Calculated properties

BiSBr (space group Pnma) was studied in PBE, where its volumetric mass density equals 5.54 g/cm^3, its formation energy with respect to competing phases equals -10 meV atom⁻¹ and its cohesive energy (E_coh) equals 2.88 eV/atom. Rb2NiAs2 (space group Cmcm, #63) was studied in PBE, where its volumetric mass density equals 4.18 g/cm^3, its formation energy with respect to competing phases equals -27 meV atom⁻¹ and its cohesive energy (E_coh) equals 2.85 eV/atom. Ti3Pt3Ge2Si (space group P3m1, #156) was studied in r2SCAN, where its volumetric mass density equals 9.63 g/cm^3, its formation energy with respect to competing phases equals 4 meV atom⁻¹ and its cohesive energy (E_coh) equals 5.84 eV/atom. VMoF6 (space group R3, #146) was studied in r2SCAN+U, where its volumetric mass density equals 4.12 g/cm^3 and its formation energy with respect to competing phases equals 62 meV atom⁻¹. Within r2SCAN+rVV10, antiperovskite Mg3SbN is found to have a volumetric mass density of 4.26 g/cm^3 and a cohesive energy (E_coh) of 3.39 eV/atom. Within r2SCAN+rVV10, Cs2NaLuCl6 (space group R-3m) is found to have a volumetric mass density of 3.76 g/cm^3, a formation energy with respect to competing phases of 17 meV atom⁻¹ and a cohesive energy (E_coh) of 4.02 eV/atom. Within r2SCAN+rVV10, Hf2TaO6Br (space group Cmcm, #63) is found to have a volumetric mass density of 7.67 g/cm^3, a formation energy with respect to competing phases of 94 meV atom⁻¹ and a cohesive energy (E_coh) of 7.26 eV/atom. Experimentally, ScF3 (Pm-3m) has a density of 2.5 g/cm³ and a cohesive energy of 5.86 eV per atom (heats of formation). ScF3 (space group Fd-3m, #227) was studied in r2SCAN, where its volumetric mass density equals 2.11 g/cm^3, its formation energy with respect to competing phases equals 26 meV atom⁻¹ and its cohesive energy (E_coh) equals 5.90 eV/atom. Within r2SCAN, Sr7Co2O10 (space group Imm2, #44) is found to have a volumetric mass density of 5.24 g/cm^3, a formation energy with respect to competing phases of 33 meV atom⁻¹, a cohesive energy (E_coh) of 5.20 eV/atom and a DOS at EF of 0.18 per eV per atom. Tl2Ni(PO4)(OH) (space group P2_1, #4) was studied in r2SCAN, where its volumetric mass density equals 6.23 g/cm^3, its formation energy with respect to competing phases equals 78 meV atom⁻¹ and its cohesive energy (E_coh) equals 4.38 eV/atom. Within r2SCAN, V4Ru3Ge (space group Im-3m, #229) (without spin polarization) is found to have a volumetric mass density of 8.94 g/cm^3, a cohesive energy (E_coh) of 5.34 eV/atom and a DOS at EF of 1.48 per eV per atom. Within r2SCAN+U, PbNiSi2O6 (space group C2/c, #15) is found to have a volumetric mass density of 5.92 g/cm^3 and a formation energy with respect to competing phases of 20 meV atom⁻¹. Within r2SCAN, La6NiCdSn (space group Immm, #71) is found to have a volumetric mass density of 6.58 g/cm^3, a formation energy with respect to competing phases of 77 meV atom⁻¹, a cohesive energy (E_coh) of 3.96 eV/atom and a DOS at EF of 1.08 per eV per atom. Within PBE, TaWSi (space group Pnma, #62) is found to have a volumetric mass density of 13.92 g/cm^3, a formation energy with respect to competing phases of 36 meV atom⁻¹, a cohesive energy (E_coh) of 7.39 eV/atom and a DOS at EF of 0.62 per eV per atom. Within r2SCAN+rVV10, TlScS2 (space group P6_3/mmc, #194) is found to have a volumetric mass density of 5.71 g/cm^3, a formation energy with respect to competing phases of -30 meV atom⁻¹ and a cohesive energy (E_coh) of 4.79 eV/atom. Within r2SCAN, CuFeF6 (space group P2_1/c, #14) is found to have a volumetric mass density of 4.08 g/cm^3, a formation energy with respect to competing phases of 8 meV atom⁻¹ and a cohesive energy (E_coh) of 3.87 eV/atom. Within r2SCAN, RbPaO3 (space group Pm-3m, #221) is found to have a volumetric mass density of 7.19 g/cm^3, a formation energy with respect to competing phases of -161 meV atom⁻¹ and a cohesive energy (E_coh) of 6.49 eV/atom. TlMnTe2 (space group I-4m2) was studied in r2SCAN, where its volumetric mass density equals 6.62 g/cm^3, its formation energy with respect to competing phases equals 96 meV atom⁻¹, its cohesive energy (E_coh) equals 2.81 eV/atom and its DOS at EF equals 0.37 per eV per atom. Within r2SCAN, KNi2TeS (space group I4mm) is found to have a volumetric mass density of 5.04 g/cm^3, a formation energy with respect to competing phases of 26 meV atom⁻¹, a cohesive energy (E_coh) of 3.69 eV/atom and a DOS at EF of 0.40 per eV per atom. CaZnSi2P4 (space group Pc, #7) was studied in r2SCAN, where its volumetric mass density equals 2.78 g/cm^3, its formation energy with respect to competing phases equals 122 meV atom⁻¹ and its cohesive energy (E_coh) equals 3.80 eV/atom. Within PBEsol, BaYCuTe3 (space group Cmcm, #63) is found to have a volumetric mass density of 6.24 g/cm^3. Within r2SCAN, MoMn2Ge5 (space group P-4n2) is found to have a volumetric mass density of 7.63 g/cm^3, a formation energy with respect to competing phases of 117 meV atom⁻¹, a cohesive energy (E_coh) of 3.95 eV/atom and a DOS at EF of 0.24 per eV per atom. Within r2SCAN, LaMnSi3 (space group I4mm) is found to have a volumetric mass density of 5.12 g/cm^3, a formation energy with respect to competing phases of 145 meV atom⁻¹, a cohesive energy (E_coh) of 4.64 eV/atom and a DOS at EF of 0.56 per eV per atom. TiZn (space group Fd-3m, #227) was studied in r2SCAN, where its volumetric mass density equals 5.95 g/cm^3, its formation energy with respect to competing phases equals 166 meV atom⁻¹, its cohesive energy (E_coh) equals 3.17 eV/atom and its DOS at EF equals 0.31 per eV per atom.